DFT results

SevenNet-l3i5 (machine-learned potential) gives In5N3As2 (space group I4/mmm, #139) a formation energy per atom of 0.42 eV per atom. MACE-MPA-0 (machine-learned potential) predicts that U2PN2 (space group I4/mmm, #139) has a single-crystal elastic constant C44 of 4.81 GPa and a νH of 0.390. r²SCAN+D3(BJ) predicts that C5H5FBrN (space group P2_1/m, #11) has a theoretical minimum direct band gap of 2.773 eV. r²SCAN predicts that BaLa2O4 (space group Cmcm) (-0.75% uniaxial strain along [100]) has a me* of 0.73 mₑ.